First-principles data

formula, space group, case, method, remark, result
gas-phase ion-pair formation e⁻ + Rh(hfac)(CO)2 → Rh(CO)2⁺ + hfac⁻ + e⁻, -, hfac: hexafluoroacetylacetonato, PBE0-D3(BJ)//ωB97X-D3(BJ), not checked against measurements; a ground state's spin is unsure, thermodynamic threshold (T = 0 K) 8.20 eV
Aurivillius-phase SrBi2Ta2O9, Cmc21, Sb on Sr's site, r2SCAN, -, "shortest Sb–O bond length, q = +3 1.99 Å; antimony displacement from the lattice site in the +3 charge state 0.66 Å; shortest Sb–O bond length, q = +1 2.05 Å; antimony displacement from the lattice site in the +1 charge state 0.54 Å"
β-Si3N4(0001) with 6.0 OH and 6.0 NH per nm², -, "reaction MoO2Br2 → MoO2Br2(HO)* (in which the surface's Si-O bond parts, with what it took from the surface in brackets), 1.50 nm² cell", r²SCAN+rVV10, the slab has a lower form, "Bader atomic charge of the Si atom taking part in the reaction, at the transition state 3.23 e; Bader atomic charge of the Mo atom taking part in the reaction, at the transition state 2.44 e"
gaseous IrFCl3, -, name: trichlorofluoroiridium, ωB97M-V//ωB97X-D3(BJ), "not checked against measurements; includes a large, rough spin-orbit shift; spin-contaminated", IP_vert 10.95 eV
silver at the [1-10] tilt Σ11 (113) symmetric coincidence-site-lattice grain boundary in FCC Ir, -, "solute swapped for an Ir atom 2.3 Å from the plane of the boundary, one per 0.86 nm² of boundary area", r2SCAN, this method missed its lab check, E_seg relative to a substitutional site in bulk Ir (negative if bound) -0.02 eV
hexagonal GaN, -, "V_{Ga}-V_{N} complex, charge +2, spin 1, about Cs symmetry, nucleus: Ga with 4 N at 1.93 to 1.94 Å, 1.93 Å from the atom with the most spin, mean of 2 alike", HSE06, the isotropic part lacks core polarization, gallium-69 contact hyperfine constant -49.3 MHz; axial hyperfine coupling constant b of ⁶⁹Ga (with A∥ = a + 2b) 2.20 MHz
"biaxially strained H-covered Si(001)-(2×1), ε = +3.0%", -, "reaction H* + H* → H2(g) (recombinative desorption) with one atom from each of two neighbouring top atoms that aren't dimerised (SiH-H and SiH-H), in-plane supercell area 2.51 nm²", transition-state theory on RPBE//r²SCAN+rVV10, r2SCAN+rVV10 missed its lab check on barriers; a lower path may exist, log10 k (k in s⁻¹) at 400 °C -3.7; log10 k (k in s⁻¹) at 600 °C 0.7; log10 k (k in s⁻¹) at 800 °C 3.5; log10 k (k in s⁻¹) at 1000 °C 5.4
"In-Ga-Zn oxide (amorphous, 2:1:3 metal atomic ratio)", -, "Zn atom (bonded to 4 O; 3.46 Å from the defect) at an O vacancy (charge +2; the missing O was bonded to 2 In and 1 Zn; nearest metals Zn at 2.1 Å, In at 2.2 Å, In at 2.3 Å, In at 3.3 Å and Zn at 3.5 Å)", r2SCAN, such values missed their lab check; a learned potential made the glass, zinc-67 quadrupolar coupling C_Q -14.3 MHz; electric field gradient asymmetry parameter 0.54
monoclinic HfO2, -, "Au_{Hf} defect, total magnetic moment 1 μB for q = 0 and 0 μB for q = -1", r2SCAN, one charge is never the lowest (negative U); from an extrapolated curve; such values missed their lab check, "reorganisation energy λ for q = 0, starting at the q = -1 equilibrium geometry 0.93 eV; S (q = 0, from the q = -1 geometry) 29"
ordered Hf0.5Zr0.5O2, "Cmmm, orthorhombic", C_{Zr} defect, DD-RSH-CAM, the carriers may be the host's own; a charge may not be stable; a further charge may be stable, most positive stable charge 4 e
"(Mg, Zr)-codoped w-GaN with Mg on 8.33% and Zr on 8.33% of cation sites", -, "(0001) film, biaxial strain ε = 0%, one Ga40Mg4Zr4N48 quasirandom cell, no domain walls", r²SCAN+rVV10, not checked against measurements, e33 1.25 C/m²; e31 -0.50 C/m²; e15 -0.31 C/m²; effective e31 of a clamped film -0.92 C/m²
"Cr adatom on free-standing 1H-MoS2 monolayer with a MoS_6 vacancy, one Mo removed with all six nearest S", -, at its final position after adsorption, r²SCAN+rVV10, -, Q_B(Cr) 0.55 e; local magnetic moment on the Cr atom from Hirshfeld partitioning 3.98 Bohr magnetons; net spin moment 0 Bohr magnetons; minimum Cr–Mo distance 3.01 Å
gas-phase dissociative electron attachment e⁻ + n-C3F7 → C2F4 + CF3⁻, -, parent molecule: heptafluoropropyl radical, ωB97M-V//ωB97X-D3(BJ), not checked against measurements, thermodynamic threshold (T = 0 K) -0.04 eV
"2D GeS (monolayer, SnS prototype)", -, "with +4% strain applied along zigzag at constant armchair lattice parameter, initialized polar and then relaxed", r2SCAN, not checked against measurements, 2D stress σ along the armchair direction (σ > 0 for tension) 0.60 N/m; zigzag component of the 2D stress (tension taken as positive) 1.76 N/m
the reaction NH3* → NH2* + H* on Ru/Si-terminated CsCl-type RuSi(110), -, -, r²SCAN+rVV10//rev-vdW-DF2, the same calculation in rev-vdW-DF2 missed its lab check, "energy barrier for the surface reaction from the adsorbed initial state 1.62 eV; E_a,app (from the gas-phase reactant) 0.52 eV"
isolated system of one neutral osmium atom and one neutral lead atom, -, "lowest-energy state found, with respect to the isolated atoms", scalar-relativistic LDA, not checked against measurements, interatomic potential at 1 Å 357.8 eV; interatomic potential at 1.1 Å 227.5 eV